compound; space group; case; method; remark; result
clean W(110); -; Br atom (bonded to 3 W of the surface) of reacted HBr (split into Br (on W) and H (on W)), at a coverage of 0.88/nm²; r²SCAN on r²SCAN+rVV10 geometries; other products may be lower; "Br Bader charge (ground state) -0.53 e; Bader charge on core-ionised Br, counting the hole's positive charge -0.06 e; extra electrons in the adsorbate's Bader volumes with the core hole relative to the ground state (overestimate of charge transfer) 0.54"
gaseous zirconium tetrabromide (ZrBr4); -; "Br atom (bonded to Zr; one of 4 alike), free molecule"; r²SCAN on r²SCAN+rVV10 geometries; -; "Br Bader charge (ground state) -0.54 e; Bader charge on core-ionised Br, counting the hole's positive charge 0.14 e"
clean Ru(0001); -; "Br atom (bonded to 3 Ru of the surface; one of 2 alike) of reacted Br2 (split into 2 × Br (on Ru)), at a coverage of 0.99/nm²"; r²SCAN on r²SCAN+rVV10 geometries; other products may be lower; "Br Bader charge (ground state) -0.36 e; Bader charge on core-ionised Br, counting the hole's positive charge 0.04 e; extra electrons in the adsorbate's Bader volumes with the core hole relative to the ground state (overestimate of charge transfer) 0.63"
zinc selenide; F-43m; Br_Se at the ISF on the (111) plane, q = +1; DFT (r2SCAN); -; "net atomic charge of Br from Bader analysis, site nearest the fault plane -0.59 e; d_min(Br–X) at the site nearest the fault plane, X = any neighboring atom 2.699 angstrom; Bader charge on Br in the bulk-like region far from the fault -0.59 e; nearest-neighbor distance of Br far from the fault 2.695 angstrom"
zinc oxide; P63mc; bromine on an oxygen site at an I1-type (0001) stacking fault, q = +1; DFT (r2SCAN); -; "net atomic charge of Br from Bader analysis, site nearest the fault plane -0.56 e; d_min(Br–X) at the site nearest the fault plane, X = any neighboring atom 2.458 angstrom; Bader charge on Br in the bulk-like region far from the fault -0.56 e; nearest-neighbor distance of Br far from the fault 2.458 angstrom"
hydroxylated monoclinic HfO2 (-111) facet with 2.3 terminal OH and 2.3 μ-OH groups per nm²; -; "Br atom (in Br2Hf; bonded to Hf) of the adsorbed product of the step O-H* + O-HfBr3* → (O)2HfBr2* + HBr (earlier: HfBr4 binds at O-H and loses Br as HBr), at a coverage of 0.76/nm²"; r²SCAN on r²SCAN+rVV10 geometries; the product may have lower forms; "Br Bader charge (ground state) -0.62 e; Bader charge on core-ionised Br, counting the hole's positive charge 0.13 e; extra electrons in the adsorbate's Bader volumes with the core hole relative to the ground state (overestimate of charge transfer) 0.24"
bare C54-phase TiSi2(001); -; Br atom (bonded to Ti of the surface) of reacted HBr (split into Br (on Ti) and H (on Si and Ti)), at a coverage of 0.64/nm²; r²SCAN on r²SCAN+rVV10 geometries; "the thin slab distorts; the surface is metastable, as it has a lower form; other products may be lower"; "Br Bader charge (ground state) -0.61 e; Bader charge on core-ionised Br, counting the hole's positive charge 0.00 e; extra electrons in the adsorbate's Bader volumes with the core hole relative to the ground state (overestimate of charge transfer) 0.39"
clean Cu(111); -; Br atom (bonded to Al, and to 2 Cu of the surface) of intact adsorbed AlBr3, at a coverage of 1.14/nm²; r²SCAN on r²SCAN+rVV10 geometries; -; "Br Bader charge (ground state) -0.64 e; Bader charge on core-ionised Br, counting the hole's positive charge -0.07 e; extra electrons in the adsorbate's Bader volumes with the core hole relative to the ground state (overestimate of charge transfer) 0.61"